According to LDA, a neutral Ga vacancy (site 2 of 2) in MgAg5Ga6 (C2/m) (36-atom cell, from the pure elements) (remark: doubtful: it includes the strain energy of another functional's geometry) has a defect formation energy of 0.58 eV.
At the HSE06 level, a neutral Bi vacancy (8-fold site) in Ba4Bi2O (P21/m) (28-atom cell, from the pure elements) (remark: doubtful: it includes the strain energy of another functional's geometry) shows a defect formation energy of 3.27 eV.
According to LDA, a C_i (q = 0) center in ScZnGaAl (Pmmm) (32 atoms per supercell, pure elements as reference) (remark: doubtful: it includes the strain energy of another functional's geometry) has a defect formation energy of 0.88 eV.
According to PBEsol, a neutral V vacancy (12-fold site) in V5Cr (P63/mmc) (36-atom cell, V-rich) has a defect formation energy of 2.31 eV.